BTi in Immm, No. 71; r2SCAN; magnetic moment: 0.00 Bohr magnetons per atom
ZnH2 in I-42d; r2SCAN; high-frequency dielectric constant ε∞ (r2SCAN): 3.79
Fe8RuSi8W7 in F-43m, No. 216; r2SCAN; maximum local moment m_max: 0.87 μ_B; volume magnetization μ0M: 0.00 T; magnetic energy difference ΔE = E_other − EFM (lowest-energy other order): -21 meV per magnetic atom
CFeO3 in C2/c, No. 15; r²SCAN+U; magnetic moment: 0.00 Bohr magnetons per atom
LaMnO6Ti2 in Pmc21, No. 26; r2SCAN; formation energy per atom: -3.13 eV/atom
Ge3Nb5 in I4/mcm, No. 140, (411) surface; r2SCAN; surface energy σ: 2.15 J/m^2
Co12Nb2P7 in P-6, No. 174; r2SCAN; magnetic moment: 0.47 Bohr magnetons per atom
beta-O3Te; r²SCAN+rVV10; bulk modulus B: 118 GPa
AcPbPd2 in Pmma, No. 51; r2SCAN; magnetic moment: 0.00 Bohr magnetons per atom
CdMgP4Sn2 in I-4, No. 82; HSEsol; computed VBM–CBM gap: 1.72 eV
HfLu2S5 in C2/m, No. 12; r²SCAN+D4; modulus of rigidity: 30 GPa; E-modulus: 75 GPa
Ba2Co2O5 in Imma, No. 74; r²SCAN+U; magnetic moment: 0.00 Bohr magnetons per atom
Br2Ge3I4 in Fdd2, No. 43, Te substitutional on I; the study of a defect (r²SCAN+rVV10, against HSE06's band edges, with one trapped carrier's self-interaction removed); defect formation energy for a midgap Fermi level, minimized over the allowed atomic chemical potentials: -0.35 eV
B2CaGeO6 in R-3, No. 148, (10-14) surface; the study of adsorption in HSE06+D4 (starting from r²SCAN's structures); adsorption energy E_ads of H2O calculated using HSE06 with the D4 dispersion correction: -1.02 eV
CsCaYTe3 in P21/m; r²SCAN+rVV10; density ρ: 4.84 g cm⁻³; ΔE vs. competing phases: 33 meV/atom; atomization energy per atom: 4.20 eV/atom
epsilon-FeSi in P213, No. 198, elements: metals; PBEsol; minimum site-exchange energy of two unlike atoms: 2.70 eV